Calculated properties

According to time-dependent r²SCAN, TiB (Pnma) has an energy of the dominant peak in the electron energy-loss spectrum from time-dependent DFT of 21.5 eV.